Compound	Symmetry	Method	Result
YRh7	Fm-3m, no. 225	r²SCAN	N(EF) 0.87 per eV per atom
La2Ir2In3	C2/m, no. 12	r²SCAN	interband part of Im ε(ω) at a photon energy of 3 eV 16; interband part of Im ε(ω) at a photon energy of 5 eV 8.8
Cd2Br3F	C2/m	HSE06	calculated Eg^dir 4.08 eV; calculated band gap including spin-orbit coupling 4.00 eV
Sr2Bi2O2Te3	C2/m	r²SCAN+rVV10	stiffness coefficient c11 46.3 GPa; stiffness coefficient c12 25.6 GPa; stiffness coefficient c13 25.6 GPa; stiffness coefficient c22 82.7 GPa; stiffness coefficient c23 18.6 GPa; stiffness coefficient c33 79.7 GPa